Calculated properties

Compound	Symmetry	Case	Theory	Remark	Result
BAs (F-43m) with Ge on 1.56% of the B sites (5.7×10²⁰ cm⁻³)	-	periodic array of neutral dopants, at the undoped r2SCAN lattice, no spin-orbit coupling	LAK on r2SCAN geometries	not checked against measurements	E_F relative to the CB edge 0.155 eV
bixbyite In2O3	Ia-3	interstitial N, net spin 0 μB at charge +3 and 1 μB at charge +2	DD-r2SCAN	the host also self-traps holes; such values missed their lab check	vertical optical transition energy for hole ionization at q = +3 2.85 eV
Σ59 (7-13)[11-2] symmetric tilt grain boundary in bcc W	-	-	r2SCAN + Landauer transport	this method missed its lab check; may not be converged	specific resistance (resistance × area) 1.29 fΩ m²; mean probability of electron backscattering at the interface 52.7 %; Landauer–Büttiker conductance per unit area 0.4067 ×10¹⁵ S/m²
ZnBr₂/SnSe₂ bilayer with CdI₂-type ZnBr₂ over SnSe₂, antiparallel, in AbC BaC stacking	-	site letters run upward, cations lowercase and anions uppercase, layers constrained to equal in-plane lattice constants	HSE06-D3(BJ) on r2SCAN+rVV10 geometries	not checked against measurements; sensitive to the layer spacing, which this method didn't relax	stacking energy ΔE_stack relative to the AbC AcB registry 1.75 meV per unit cell
a-HfO₂ with each replaced O exchanged for 2 Br, 2.5 per nm², starting from the bare surface	-	recoil ejection of HfBr from the surface, outward-normal kick to the whole HfBr group incl. shared ligands, 3 Hf-O, 3 Hf-Br and 1 Br-Hf bonds to the surface, Hf 1.62 Å below the highest atom, 1.19 nm² cell, 0 K, one trajectory, 20.29 eV recoil, departing fragment = kicked atoms plus ligands that stayed on them, minus any that broke away	r2SCAN molecular dynamics	a learned potential made the glass	Δz_frag at t = 132.77 fs 3.53 Å; Δz_frag at t = 168.73 fs 4.03 Å; Δz_frag at t = 207.73 fs 4.52 Å; Δz_frag at t = 249.72 fs 5.00 Å
amorphous SiOCN network in which 11% of the atoms are hydrogen (simulation cell Si₄₀O₄₀N₁₈C₁₀H₁₄)	-	reaction Si-N + HBr → Si-Br + H-N of one molecule with one Si-N bond, at the transition state, for one typical 1.73 Å Si–N bond, with the attacked Si bonded to 3 O and 1 N and the leaving N to 3 Si at 115° and 122° to the bond	r2SCAN+rVV10	the glass is a bond-switching model; the highest of 2 saddles	Bader charge on Si at the site of attack 3.11 e; partial charge (Bader) on the leaving N -2.20 e; Bader charge on the Br atom of the molecule -0.67 e; Bader charge of the transferred hydrogen 0.60 e
OsAl	Pm-3m	Re migration by the vacancy mechanism, on Al's site, paired with a vacancy of Al	optB86b-vdW on r2SCAN geometries	the same calculation in r2SCAN missed its lab check	activation energy for diffusion with a frozen-in vacancy concentration 4.69 eV
antipolar orthorhombic (Pbca) HfO₂ doped with 12.5 cat.% Gd, charge-compensated by oxygen vacancies on 3.12% of the O sites	-	epitaxially strained to the (001) plane of the polar phase at 0% biaxial strain, in its own lowest-energy orientation, single Hf₂₈Gd₄O₆₂ SQS	HSE06 on r2SCAN+rVV10 geometries	not checked against measurements; 4f levels left out	highest occupied level relative to that of the polar Pca2_1 film, aligned at the anions -0.05 eV; conduction band minimum relative to that of the polar Pca21 film (aligned at the anions) -0.03 eV
GeS₂ (amorphous)	-	one H2O molecule, static, min.-energy site, 1 cell, d(center–nearest atom) = 1.95 Å in pristine glass, min. contact d(O···Ge) = 1.94 Å	r2SCAN+rVV10	a learned potential made the glass; bonds of the glass change	7th highest harmonic frequency of the guest (host atoms fixed) 420 cm-1; 8th highest harmonic frequency of the guest (host atoms fixed) 310 cm-1; 9th highest harmonic frequency of the guest (host atoms fixed) 210 cm-1
monoclinic HfO2(001) on amorphous SiO2	-	O atom (bonded to 2 Si at 1.63 to 1.66 Å with an angle of 118°; 5.2 Å from the defect's centre; 1.2 Å into the amorphous SiO2 from the interface) at an O vacancy (charge 0; 2.5 Å into the monoclinic HfO2 from the interface) in a stack	PBEsol ΔSCF on HSE06 geometries	atoms' shifts narrowly missed their lab check; one small model of the interface	O 1s binding energy shift with respect to the same atom without the defect -0.04 eV; initial-state component of the O 1s CLS vs. the same atom in the defect-free cell -0.04 eV; final-state relaxation contribution to the O 1s BE shift vs. the same atom with no defect 0.00 eV
amorphous InGaZnO_x (In/Ga/Zn molar ratio 4/2/3)	-	hydroxyl's H at interstitial H (charge -1; with two electrons trapped on metals)	HSE06 on r2SCAN geometries	such values missed their lab check, which had only other elements; a learned potential made the glass; most sites may ionize in a larger cell; some sites include a lasting rearrangement of the glass; most sites are probably less stable than at charge +1	avg. absolute ²H QCC (C_Q, 6 sites, attached O bonded to 2 In + 1 Zn) 0.243 MHz
gaseous La(NH2)2	-	name: diamidolanthanum	binary-encounter-Bethe (BEB) theory on G0W0 levels//ωB97X-D3(BJ)	not checked against measurements	8 eV total electron ionisation (EI) cross-section 1.93 Å²; 10 eV total electron ionisation (EI) cross-section 3.14 Å²; 12 eV total electron ionisation (EI) cross-section 4.44 Å²; 15 eV total electron ionisation (EI) cross-section 6.27 Å²; 20 eV total electron ionisation (EI) cross-section 8.70 Å²; 30 eV total electron ionisation (EI) cross-section 11.4 Å²
gas-phase silylation Co(Me-amd)2 + Si2H6 → Co(Me-amd)(SiH3) + SiH3N(C(CH3)(NCH3))(CH3)	-	Me-amd: N,N'-dimethylacetamidinate	PW6B95-D3(BJ)//ωB97X-D3(BJ)	not checked against measurements; the saddle lies below the separated products	enthalpic barrier on the quartet potential energy surface at 298 K with respect to infinitely separated reactants 18.7 kJ/mol
reaction Ru(C6H6)(tmm)* → Ru(C6H6)* + tmm* on Ru(0001) precovered with 7.5 NH per nm²	-	1.59 nm² cell, tmm: trimethylenemethane	harmonic transition-state theory on optB88-vdW//rev-vdW-DF2	the same calculation in rev-vdW-DF2 missed its lab check on clean surfaces' barriers; the layer has a lower arrangement that the search missed; the barrier may be too high, as the path starts above the reactants' lowest state; may be too fast, as any rise to the separated fragments isn't counted	log10 of the forward rate constant in s⁻¹ at 200 °C -9.8; log10 of the forward rate constant in s⁻¹ at 300 °C -6.0; log10 of the forward rate constant in s⁻¹ at 400 °C -3.4; base-10 logarithm of the reaction probability per incident gas molecule at 300 °C, if not blocked by the layer -15.9
Re in bcc Mo (lattice diffusion)	-	-	GGA-PBEsol	the same calculation in r2SCAN missed its lab check	migration barrier of the Re_Mo–V_Mo complex 1.49 eV
luzonite Ga3AlAs4	P-43m	W on Al's site, an ordered alloy	r2SCAN with HSE06 band edges	-	E_ZPL (hole capture, initial charge 0) 1.01 eV; relaxation energy for hole capture in charge state 0 0.06 eV; PL FWHM (300 K, hole capture, initial charge 0) 0.13 eV
heavily doped InSb (F-43m) with 1.56% substitution of Sb by Si ([Si] = 2.3×10²⁰ cm⁻³)	-	without spin-orbit coupling, r2SCAN+rVV10 cell size and shape kept as before doping, periodically spaced neutral dopants	r²SCAN	the same calculation in HSE06 missed its lab check	doping-induced increase in optical bandgap 0.254 eV; optical (conductivity) effective mass of holes 0.367 m0; bare plasma energy 0.920 eV
pristine (001) facet of C54-type TiSi₂	-	O atom (in C3CoO3; bonded to C) of reacted Co(CO)3(NO) (split into C3CoO3 (on Si and Ti), N (on Si and Ti) and O (on Si and Ti)), coverage 0.64 × 10¹⁴ cm⁻²	RPBE ΔSCF on r2SCAN+rVV10 geometries	not checked against measurements; the thin slab distorts; the surface is metastable, as it has a lower form; other products may be lower	O 1s binding energy shift relative to O bonded to C in gas-phase Co(CO)₃(NO) (work function of the adsorbate-free surface added) -3.67 eV
one H atom on free-standing monolayer h-BN with a Stone-Wales defect	-	the relaxed defect's two sides differ, and one is called the upper, at the transition state for passing through	rev-vdW-DF2 on r2SCAN+rVV10 geometries	the atom heals the defect	net spin magnetic moment μ_s 1 μB
amorphous InGaZnO_x (In/Ga/Zn molar ratio 1/4/1)	-	Ga atom (bonded to 4 O; 3.92 Å from the defect) at interstitial H (charge -1; as a hydroxyl; nearest metals Zn at 2.7 Å, In at 2.7 Å, In at 3.1 Å, Zn at 3.2 Å and Ga at 3.3 Å)	LAK on r2SCAN geometries	such values missed their lab check; a learned potential made the glass; metals trap two of the electrons, and in HSE06 such forms are almost never as stable as charge +1	nuclear quadrupole coupling constant C_Q of ⁷¹Ga 12.9 MHz
otherwise H-passivated (110) surface of Si	-	band of the Si-H stretch of SiH bonded to three Si (one mode per cell) at the reacting site after the step Ge2H6(g) → Ge2H5* + H* (at two bonded surface atoms (bare Si and bare Si)), supercell cross-section 1.3 nm²	r2SCAN+rVV10	the product may have lower forms	mean bond length ⟨r⟩ of the stretching bonds 1.496 Å; Cartesian force constant of the bonded pair projected onto the bond axis 15.7 eV/Å²
Sb at the Mo(110)/β-Si₃N₄(0001) coincidence interface	-	A = 1.05 nm² per solute, coincidence lattice of 15:2 surface meshes, azimuthal rotation 19.5°, Si₃N₄ strained by 3.6% and 1.5%	GGA-PBEsol	not checked against measurements; an idealized interface, with no sites tried inside the Si3N4	solute binding energy at the most stable site relative to a substitutional site in bulk Mo, negative if bound -1.32 eV
alpha-Al2O3	R-3c	Zn on Al's site next to a vacancy of Al, charge -2, spin 1, about C1 symmetry	r2SCAN on HSE06 geometries	-	combined contribution of all aluminum atoms to the net spin magnetisation -0.02 electrons; combined contribution of all oxygen atoms to the net spin magnetisation 1.98 electrons; combined contribution of all zinc atoms to the net spin magnetisation 0.04 electrons
A-type lanthanum oxide	-	fluorine–germanium defect pair (FO–GeLa), ground-state structure at each charge state q	r²SCAN	not checked against measurements	lowest eigenvalue of the elastic dipole tensor in charge state +2, with the Fermi level at the VBM (positive for lattice expansion) -9.3 eV; middle principal elastic dipole moment at charge +2, Fermi level at VBM (sign convention: positive expands the crystal) -6.8 eV; P_max(q = +2, E_F = E_VBM), largest eigenvalue of the elastic dipole tensor (positive = expansion) 6.2 eV